Relaxed structures from a DFT study of interstitial Zn at the Ga core of the perfect 60° dislocation in GaAs (F-43m)

They can include metastable forms and reference structures, such as a clean host or a free molecule. Learned potentials proposed many of the starting structures, and made any amorphous part.

The host after the guest has left (288 As and 288 Ga atoms), relaxed in r2SCAN:
576
Lattice="18.9511 -19.7375 -0.8986 22.6495 19.7375 0.508 0 0 16.0337" pbc="T T T"
As 24.789 -0.436 -0.233
As 23.011 -3.706 0.01
Ga 18.334 -2.877 -0.005
Ga 25.319 -2.865 0.016
Ga 23.178 -6.168 0.139
As 16.096 -3.754 0.083
As 20.643 -16.854 0.21
Ga 23.021 -16.019 0.206
As 23.185 -13.551 0.235
As 25.605 -10.262 0.23
Ga 20.922 -9.45 0.22
As 20.87 -6.989 0.16
As 27.962 -6.899 0.208
Ga 16.263 -6.197 0.22
As 30.36 -3.397 0.199
Ga 16.109 -16.04 0.262
As 16.268 -13.586 0.325
Ga 25.549 -12.754 0.251
Ga 18.57 -12.742 0.263
As 18.617 -10.286 0.265
Ga 27.952 -9.419 0.27
Ga 30.307 -5.96 0.278
Ga 14.059 -9.492 0.383
As 14.008 -7.067 0.386
Ga 11.644 -3.023 0.41
As 11.136 -0.648 0.385
As 11.775 -10.305 0.509
Ga 32.935 -2.713 0.481
Ga 9.472 -6.376 0.618
As 7.159 -7.057 0.724
As 9.471 -3.993 0.744
As 40.462 -0.438 0.676
As 33.613 -0.313 0.672
Ga 35.984 0.42 0.673
As 36.454 2.856 0.832
Ga 5.173 -2.858 0.875
Ga 32.099 3.932 1.009
Ga 34.424 7.024 0.958
As 5.708 -0.439 1.074
Ga 8.133 0.332 1.068
Ga 1.217 0.444 1.053
As 8.816 2.748 1.139
As 32.113 6.329 1.055
As 29.851 3.127 1.217
Ga 27.555 7.063 1.232
Ga 29.807 10.272 1.164
Ga 11.35 3.458 1.267
As 11.307 6.012 1.251
Ga 13.643 6.933 1.329
As 13.651 9.455 1.276
As 27.516 9.486 1.254
Ga 25.332 13.585 1.339
Ga 25.438 3.735 1.424
As 18.396 6.154 1.412
As 25.302 6.184 1.356
Ga 20.703 6.984 1.408
As 20.664 9.446 1.379
Ga 16 10.271 1.352
Ga 22.968 10.286 1.352
As 23.025 12.743 1.38
As 16.068 12.754 1.357
Ga 18.427 13.554 1.398
As 25.506 16.04 1.419
As 14.444 -0.542 1.546
As 16.244 2.837 1.467
As 23.197 2.861 1.517
Ga 18.547 3.688 1.499
As 18.636 16.017 1.462
Ga 21.007 16.864 1.466
Ga 30.27 0.75 1.628
Ga 16.675 0.389 1.67
Ga 23.608 0.42 1.744
As 21.351 -0.44 1.755
As 28.169 -0.351 1.842
As 19.513 -3.716 2.022
Ga 21.791 -2.88 1.985
As 26.591 -3.657 2.065
Ga 14.93 -2.928 2.07
Ga 28.925 -2.731 2.112
Ga 19.524 -16.023 2.221
Ga 22.03 -12.732 2.24
As 22.085 -10.267 2.228
Ga 24.416 -9.449 2.224
As 17.414 -7.018 2.225
As 24.381 -6.975 2.161
Ga 19.693 -6.172 2.157
Ga 26.707 -6.129 2.187
As 17.19 -16.884 2.256
As 19.7 -13.564 2.262
Ga 15.16 -12.745 2.342
As 29.113 -10.306 2.294
Ga 17.473 -9.466 2.274
As 31.475 -6.873 2.311
As 15.189 -10.308 2.372
Ga 12.868 -6.273 2.408
As 12.748 -3.859 2.394
Ga 10.631 -9.534 2.537
Ga 33.856 -6.117 2.45
As 34.025 -3.637 2.503
As 10.611 -7.133 2.595
Ga 36.458 -2.864 2.568
As 36.997 -0.439 2.693
Ga 39.364 0.416 2.68
Ga 32.467 0.672 2.661
Ga 6.075 -6.215 2.754
Ga 8.463 -3.098 2.791
As 6.162 -3.782 2.854
Ga 35.418 3.756 2.852
As 35.52 6.185 2.938
As 33.133 3.025 2.967
As 9.051 -0.729 3.093
As 2.276 -0.413 3.056
Ga 4.652 0.438 3.08
As 5.199 2.868 3.108
Ga 7.647 3.627 3.138
Ga 30.98 7.093 3.088
As 30.959 9.5 3.143
Ga 28.734 3.914 3.225
As 7.753 6.12 3.162
As 28.691 6.32 3.237
Ga 10.133 6.902 3.235
As 12.66 2.709 3.311
As 24.106 9.457 3.346
Ga 12.483 10.334 3.26
Ga 26.392 10.295 3.279
As 26.426 12.735 3.326
Ga 13.146 0.238 3.429
As 26.568 2.923 3.448
Ga 14.98 3.641 3.428
As 14.869 6.128 3.358
As 21.872 6.16 3.417
Ga 17.199 6.968 3.403
Ga 24.152 7.008 3.361
As 17.175 9.445 3.366
Ga 19.504 10.265 3.383
As 19.572 12.73 3.401
Ga 21.9 13.567 3.395
Ga 24.436 16.891 3.439
As 19.756 2.858 3.53
Ga 22.033 3.703 3.506
As 22.102 16.026 3.464
As 17.893 -0.444 3.725
Ga 20.155 0.412 3.723
As 24.78 -0.426 3.805
Ga 26.994 0.507 3.776
As 23.007 -3.705 4.021
Ga 18.333 -2.879 4.006
Ga 25.313 -2.858 4.025
Ga 23.174 -6.168 4.149
As 16.095 -3.756 4.093
As 20.632 -16.858 4.22
Ga 23.015 -16.022 4.216
As 23.181 -13.555 4.245
As 25.601 -10.267 4.239
Ga 20.918 -9.453 4.23
As 20.867 -6.991 4.17
As 27.953 -6.908 4.214
Ga 16.263 -6.198 4.23
As 30.327 -3.418 4.185
Ga 16.095 -16.046 4.27
As 16.258 -13.591 4.334
Ga 25.546 -12.758 4.261
Ga 18.563 -12.746 4.273
As 18.613 -10.289 4.275
Ga 27.948 -9.425 4.28
Ga 30.295 -5.968 4.28
Ga 14.06 -9.492 4.391
As 14.008 -7.068 4.396
Ga 11.646 -3.025 4.419
As 11.14 -0.65 4.392
As 11.777 -10.305 4.518
Ga 32.872 -2.731 4.489
Ga 9.474 -6.38 4.628
As 7.162 -7.064 4.734
As 40.415 -0.433 4.688
As 33.458 -0.312 4.67
Ga 35.87 0.427 4.679
As 9.472 -3.995 4.753
As 36.434 2.851 4.839
Ga 5.176 -2.857 4.883
Ga 32.112 3.938 5
Ga 34.426 7.024 4.962
As 5.719 -0.44 5.08
Ga 8.14 0.333 5.075
Ga 1.19 0.442 5.063
As 8.818 2.749 5.147
As 32.118 6.332 5.068
As 29.856 3.164 5.217
Ga 29.812 10.262 5.174
Ga 11.351 3.459 5.276
As 11.308 6.012 5.261
Ga 13.644 6.934 5.338
Ga 27.549 7.067 5.265
As 13.651 9.456 5.286
As 27.515 9.491 5.276
Ga 25.332 13.587 5.345
Ga 25.435 3.756 5.443
As 18.397 6.151 5.42
As 25.293 6.198 5.367
Ga 20.704 6.981 5.416
As 20.665 9.442 5.386
Ga 15.997 10.279 5.359
Ga 22.968 10.281 5.358
As 23.028 12.738 5.386
As 16.061 12.767 5.364
Ga 18.422 13.561 5.407
As 25.51 16.04 5.425
As 16.244 2.836 5.477
As 23.197 2.867 5.53
Ga 18.548 3.686 5.508
As 18.621 16.025 5.472
Ga 20.993 16.866 5.475
As 14.442 -0.544 5.558
Ga 16.672 0.387 5.683
As 21.351 -0.434 5.776
As 28.231 -0.338 5.809
Ga 23.608 0.431 5.771
As 19.516 -3.714 6.034
Ga 21.794 -2.874 5.998
Ga 30.222 0.931 6.024
As 26.601 -3.637 6.073
Ga 14.929 -2.931 6.079
Ga 28.948 -2.736 6.118
Ga 19.515 -16.025 6.23
Ga 22.028 -12.73 6.249
As 22.086 -10.264 6.237
Ga 24.418 -9.442 6.232
As 17.415 -7.017 6.236
As 24.386 -6.966 6.169
Ga 19.695 -6.169 6.168
Ga 26.712 -6.114 6.192
As 17.172 -16.887 6.267
As 19.696 -13.565 6.271
As 29.113 -10.302 6.305
Ga 17.473 -9.465 6.285
As 31.471 -6.867 6.318
Ga 15.159 -12.744 6.353
As 15.187 -10.308 6.382
Ga 12.867 -6.277 6.418
As 12.747 -3.863 6.405
Ga 10.631 -9.541 6.546
Ga 33.85 -6.107 6.461
As 34.004 -3.623 6.512
As 10.61 -7.139 6.606
Ga 36.434 -2.857 6.576
As 36.894 -0.42 6.713
Ga 39.303 0.418 6.693
Ga 32.505 0.691 6.738
Ga 6.075 -6.213 6.759
Ga 8.464 -3.097 6.798
As 6.162 -3.78 6.862
Ga 35.433 3.766 6.866
As 35.517 6.189 6.949
As 2.287 -0.416 7.047
As 33.148 3.035 6.969
As 9.051 -0.729 7.102
Ga 4.659 0.438 7.08
As 5.202 2.869 7.114
Ga 7.649 3.628 7.146
Ga 30.983 7.081 7.104
As 7.754 6.122 7.171
Ga 10.133 6.904 7.244
As 30.959 9.49 7.157
As 12.66 2.708 7.319
Ga 28.801 3.884 7.327
As 28.698 6.302 7.256
Ga 12.482 10.339 7.269
Ga 26.386 10.31 7.288
As 26.424 12.745 7.336
Ga 13.143 0.237 7.438
As 26.591 2.931 7.437
Ga 14.98 3.641 7.436
As 14.87 6.128 7.366
As 21.87 6.162 7.428
Ga 17.199 6.967 7.409
Ga 24.148 7.015 7.375
As 17.176 9.443 7.369
As 24.103 9.463 7.358
Ga 19.505 10.262 7.388
As 19.574 12.727 7.402
Ga 21.902 13.563 7.399
Ga 24.439 16.888 7.443
As 19.756 2.859 7.541
Ga 22.032 3.705 7.518
As 22.106 16.021 7.462
As 17.891 -0.446 7.738
Ga 20.153 0.413 7.738
As 24.84 -0.397 7.81
Ga 27.082 0.525 7.822
As 23.025 -3.686 8.031
Ga 18.331 -2.881 8.016
Ga 25.334 -2.826 8.036
As 16.093 -3.761 8.103
As 20.64 -16.856 8.221
Ga 23.02 -16.019 8.22
As 25.605 -10.258 8.248
Ga 20.924 -9.444 8.239
As 20.877 -6.981 8.18
As 27.958 -6.892 8.222
Ga 16.257 -6.206 8.239
Ga 23.187 -6.15 8.158
As 30.332 -3.407 8.202
Ga 16.092 -16.047 8.286
As 16.258 -13.591 8.344
As 23.185 -13.55 8.252
Ga 25.549 -12.752 8.269
Ga 18.565 -12.743 8.282
As 18.618 -10.285 8.284
Ga 27.95 -9.416 8.29
Ga 30.296 -5.962 8.292
Ga 14.043 -9.513 8.401
As 13.999 -7.083 8.405
Ga 11.645 -3.025 8.428
As 11.138 -0.65 8.402
As 11.756 -10.342 8.528
Ga 32.843 -2.731 8.506
Ga 9.473 -6.377 8.635
As 7.16 -7.057 8.74
As 40.449 -0.44 8.652
Ga 35.804 0.437 8.745
As 9.471 -3.993 8.761
As 33.328 -0.295 8.796
Ga 5.175 -2.857 8.891
As 36.422 2.852 8.861
Ga 1.211 0.443 9.049
Ga 32.037 3.806 9.002
Ga 34.39 6.975 8.976
As 5.716 -0.44 9.087
Ga 8.138 0.332 9.083
As 32.072 6.236 9.078
As 8.818 2.748 9.155
As 29.839 2.78 9.214
Ga 29.81 10.271 9.177
Ga 11.351 3.458 9.284
As 11.308 6.012 9.269
Ga 13.644 6.933 9.346
Ga 27.55 7.085 9.26
As 13.652 9.455 9.292
As 27.512 9.505 9.278
Ga 25.451 3.756 9.433
As 18.395 6.154 9.428
As 25.298 6.201 9.373
Ga 20.701 6.984 9.425
As 20.663 9.445 9.394
Ga 16 10.273 9.362
Ga 22.967 10.284 9.37
As 23.026 12.74 9.396
As 16.068 12.758 9.361
Ga 18.427 13.555 9.406
Ga 25.33 13.589 9.357
As 25.509 16.042 9.435
As 16.242 2.837 9.485
As 23.21 2.872 9.538
Ga 18.545 3.688 9.517
As 18.631 16.017 9.458
Ga 21.003 16.86 9.473
As 14.438 -0.544 9.566
Ga 16.666 0.388 9.691
As 21.371 -0.427 9.782
As 28.585 -0.019 9.758
Ga 23.637 0.434 9.77
As 19.521 -3.708 10.041
Ga 21.802 -2.868 10.005
As 26.665 -3.538 10.075
Ga 14.927 -2.931 10.088
Ga 29.027 -2.555 10.123
Ga 19.533 -16.016 10.233
As 22.102 -10.246 10.245
Ga 24.436 -9.416 10.241
As 17.417 -7.015 10.243
As 24.417 -6.926 10.177
Ga 19.697 -6.165 10.174
Ga 26.753 -6.054 10.201
As 17.198 -16.88 10.27
As 19.709 -13.555 10.277
Ga 22.04 -12.717 10.256
As 29.116 -10.3 10.31
Ga 17.472 -9.464 10.291
As 31.479 -6.868 10.321
Ga 15.153 -12.747 10.36
As 15.185 -10.31 10.391
Ga 12.865 -6.277 10.425
As 12.746 -3.863 10.412
Ga 33.864 -6.124 10.459
As 34.035 -3.647 10.49
Ga 10.629 -9.541 10.552
As 10.609 -7.139 10.611
Ga 36.47 -2.871 10.571
As 37.031 -0.444 10.649
Ga 39.391 0.419 10.659
Ga 6.073 -6.213 10.769
Ga 8.462 -3.097 10.807
As 6.16 -3.78 10.871
Ga 32.49 0.672 10.945
Ga 35.412 3.752 10.885
As 33.109 3.042 11.01
As 35.508 6.18 10.964
As 9.049 -0.729 11.111
As 2.281 -0.412 11.052
Ga 4.655 0.439 11.087
As 5.202 2.87 11.121
Ga 30.975 7.087 11.091
Ga 7.649 3.628 11.153
Ga 28.813 3.859 11.154
As 7.756 6.123 11.178
As 28.704 6.279 11.223
As 30.956 9.494 11.155
As 12.659 2.708 11.328
Ga 10.134 6.905 11.251
Ga 12.486 10.338 11.276
Ga 26.387 10.306 11.3
As 26.423 12.743 11.346
Ga 13.141 0.237 11.448
Ga 14.979 3.641 11.445
As 14.869 6.128 11.374
As 21.87 6.164 11.435
Ga 17.198 6.969 11.418
Ga 24.151 7.01 11.383
As 17.175 9.445 11.378
As 24.104 9.46 11.367
Ga 19.504 10.264 11.397
As 19.572 12.729 11.411
Ga 21.9 13.566 11.408
As 19.757 2.862 11.546
As 26.593 2.975 11.462
Ga 22.033 3.708 11.52
As 22.104 16.025 11.469
Ga 24.438 16.892 11.452
Ga 27.125 0.574 11.614
As 17.892 -0.442 11.74
Ga 20.153 0.416 11.736
As 24.895 -0.39 11.807
As 23.038 -3.676 12.036
Ga 18.333 -2.876 12.022
Ga 25.355 -2.828 12.04
As 16.096 -3.754 12.109
As 20.644 -16.854 12.231
Ga 23.023 -16.017 12.229
Ga 20.929 -9.438 12.245
As 20.883 -6.974 12.185
As 27.973 -6.879 12.229
Ga 16.263 -6.197 12.247
Ga 23.194 -6.143 12.164
As 30.38 -3.377 12.205
Ga 16.12 -16.031 12.289
As 16.27 -13.58 12.349
As 23.188 -13.547 12.26
Ga 18.575 -12.734 12.287
Ga 25.552 -12.749 12.275
As 18.623 -10.278 12.289
As 25.611 -10.253 12.255
Ga 27.957 -9.408 12.293
Ga 30.318 -5.944 12.291
Ga 14.058 -9.491 12.41
As 14.007 -7.067 12.413
Ga 11.643 -3.026 12.436
As 11.136 -0.651 12.411
As 11.774 -10.304 12.536
Ga 32.945 -2.769 12.512
Ga 9.471 -6.38 12.643
Ga 30.556 0.745 12.614
As 7.159 -7.063 12.747
As 33.786 -0.404 12.682
As 40.452 -0.434 12.669
Ga 36.103 0.431 12.702
As 9.469 -3.995 12.769
Ga 5.173 -2.856 12.9
As 36.466 2.87 12.863
Ga 32.08 3.968 13.026
Ga 34.422 7.025 12.988
As 5.711 -0.438 13.096
Ga 8.135 0.333 13.092
Ga 1.213 0.444 13.062
As 32.105 6.354 13.088
As 8.817 2.748 13.164
As 29.864 3.068 13.193
Ga 29.808 10.263 13.184
Ga 11.35 3.459 13.292
As 11.308 6.012 13.277
Ga 27.559 7.049 13.252
As 13.652 9.457 13.302
As 27.517 9.477 13.278
As 18.396 6.155 13.437
As 25.298 6.196 13.386
Ga 13.644 6.934 13.355
Ga 20.702 6.984 13.434
As 20.663 9.446 13.403
Ga 16 10.273 13.373
Ga 22.967 10.284 13.378
As 23.025 12.741 13.405
As 16.066 12.758 13.374
Ga 18.426 13.554 13.418
Ga 25.33 13.591 13.365
As 25.506 16.044 13.444
As 16.243 2.838 13.492
As 23.198 2.872 13.543
Ga 18.547 3.689 13.524
Ga 25.436 3.753 13.461
As 18.637 16.017 13.472
Ga 21.008 16.867 13.483
As 14.441 -0.542 13.573
Ga 16.67 0.389 13.697
As 21.37 -0.43 13.769
As 28.383 -0.318 13.832
Ga 23.632 0.438 13.752
As 19.521 -3.709 14.046
Ga 21.801 -2.871 14.009
As 26.626 -3.626 14.092
Ga 14.928 -2.929 14.095
Ga 28.984 -2.742 14.149
Ga 19.535 -16.017 14.245
Ga 24.424 -9.435 14.249
As 17.419 -7.013 14.25
As 24.397 -6.957 14.184
Ga 19.699 -6.165 14.181
Ga 26.727 -6.106 14.212
As 17.204 -16.879 14.281
As 19.707 -13.558 14.285
Ga 22.036 -12.724 14.264
As 22.093 -10.257 14.252
As 29.115 -10.299 14.318
Ga 17.477 -9.461 14.299
As 31.478 -6.863 14.333
Ga 15.167 -12.74 14.368
As 15.192 -10.303 14.398
Ga 12.866 -6.273 14.434
As 12.747 -3.86 14.42
Ga 33.864 -6.13 14.48
As 34.053 -3.657 14.532
Ga 10.628 -9.535 14.563
As 10.609 -7.134 14.621
Ga 36.484 -2.871 14.588
Ga 32.799 0.662 14.617
As 37.08 -0.453 14.717
Ga 39.42 0.417 14.703
Ga 6.073 -6.214 14.775
Ga 8.462 -3.098 14.815
As 6.16 -3.78 14.879
Ga 35.432 3.767 14.887
As 33.134 3.059 14.982
As 35.526 6.193 14.967
As 9.047 -0.729 15.119
As 2.278 -0.411 15.068
Ga 4.653 0.439 15.099
As 5.201 2.87 15.131
Ga 30.969 7.1 15.118
Ga 30.404 0.37 15.203
Ga 7.648 3.628 15.162
Ga 28.761 3.856 15.24
As 7.755 6.123 15.186
As 28.698 6.276 15.241
As 30.953 9.503 15.171
As 12.66 2.709 15.336
Ga 10.134 6.906 15.258
Ga 12.484 10.34 15.284
Ga 26.392 10.297 15.299
As 26.425 12.737 15.35
As 14.87 6.128 15.383
As 21.872 6.163 15.444
Ga 17.199 6.969 15.427
Ga 24.152 7.011 15.393
As 17.175 9.445 15.388
As 24.105 9.461 15.375
Ga 19.504 10.265 15.407
As 19.572 12.73 15.422
Ga 21.899 13.568 15.418
Ga 13.142 0.238 15.455
As 26.579 2.896 15.462
Ga 14.98 3.642 15.453
Ga 22.03 3.706 15.532
As 22.103 16.027 15.482
Ga 24.437 16.893 15.463
As 19.755 2.86 15.554
As 17.898 -0.442 15.745
Ga 20.162 0.414 15.737
Ga 27.018 0.47 15.78
